Simulation summary

F⁻(aq) with NH₄⁺(aq) cleaving the Si-Si bond of SiH(OH)-Si on an edge of a ten-atom silicon cluster capped with H modelling a (100) surface, microsolvated by 3 additional H2O, c(preassociated etchant) = 1 mol/L, associative path by B3LYP-D4/C-PCM (remark: this method missed its lab check; B3LYP-D4 and ωB97M-V disagree, so the saddle may be misplaced) => Gibbs energy change at 25 °C on going from the structure at the foot of the ωB97M-V barrier to the one at its top 73.0 kJ mol⁻¹